DFT results

## InGaZnO<sub>4</sub> in a low-density amorphous state at 5.24 g/cm³, Zn atom (with a share of the trapped electrons; neighbours O at 1.97, 2.09 and 2.11 Å; nearest metal Ga at 2.49 Å; 1.76 Å from the defect) at an O vacancy (charge 0; the missing O was bonded to 1 In, 1 Ga and 1 Zn; nearest metals Ga at 1.4 Å, Zn at 1.8 Å, In at 2.2 Å, Zn at 3.0 Å and In at 3.5 Å)
DFT (r2SCAN) results
remark: a learned potential made the glass
excess s-electron population in the atomic sphere over that of the same atom in the absence of the defect: 0.07